r²SCAN gives Zr3N (P6_3/mmc, hexagonal) an energy of formation of -1.0 eV/atom.
r²SCAN predicts that ZrTiNb2 (F-43m) has a density of 7.05 g/cm³, a cohesive energy of 5.73 eV/atom and a states at Fermi level of 1.254 per eV per atom.
r²SCAN, from the optical spectrum gives InSbTe2 (I4_1/amd, tetragonal) a plasma energy of the free electrons of 4.18 eV.
r²SCAN gives ScRh2In (Fm-3m) a net moment of 0.0 μB/atom.
r²SCAN predicts that NaUTeO6 (C2/m, monoclinic) has a volume of 18 Å³/atom.
HSE06 predicts that monoclinic Cu2SiS3 has a volume of 18 Å³/atom.
an independent-particle absorption spectrum (r²SCAN+rVV10, shifted to HSE06's gap) gives K3BaVS5 (P6_3mc, hexagonal) an electronic permittivity by independent particles of 5.40, a long-wave birefringence by independent particles of 0.080, a long-wave refractive index by independent particles of 2.32, a spread of the onset of absorption between polarisations of 0.21 eV and a computed height of the onset of absorption above the band gap of 0.27 eV.
r²SCAN predicts that LiSc2Ir (Fm-3m, cubic) has an energy of formation of -0.7 eV/atom.
r²SCAN+rVV10 gives YSeI (Pmmn, orthorhombic) a mean electron mass of 1.02 m_e.
r²SCAN predicts that CaNbO2N (calcium niobium oxynitride) (Pmc2_1, orthorhombic) has a net moment of 0.0 μB/atom.
r²SCAN+D4 gives CdIBr (P3m1, trigonal) (remark: without LO-TO splitting) a top optical phonon of 147 cm-1.
HSE06 gives LiGe2S (P-3m1, trigonal) a computed least direct gap of 0.73 eV and a density of 3.69 g/cm³.
r²SCAN predicts that ZrHg (P4/mmm, tetragonal) (remark: the magnetic order is undecided) has a size of the spin polarisation at Fermi level of 16 %.
vdW-DF-cx gives Ge5Te4I2 (P-3m1) a volume of 29 Å³/atom.
r²SCAN predicts that K3CuSi4 (Ama2) has a computed least direct gap of 1.74 eV.
r²SCAN gives LiBF4 (I-4) a density of 1.77 g/cm³, an energy above competing phases of 8 meV/atom and a cohesive energy of 5.04 eV/atom. Experiment gives LiBF4 (P3121) a density of 1.967 g/cm³.